First-principles data

- BaWF$_6$ in Fm$\bar{3}$m, #225, +2% uniaxial strain along [001]: r2SCAN strain energy E$_s$ 2.959 meV atom⁻¹, σ$_{uniaxial}$ (tensile > 0) 1.827 GPa
- InAl$_4$N$_2$P$_3$ in R3m, #160, +3% biaxial strain in the (10-10) plane: BLYP strain energy E$_s$ 16.46 meV atom⁻¹, average in-plane stress (tensile positive) 4.809 GPa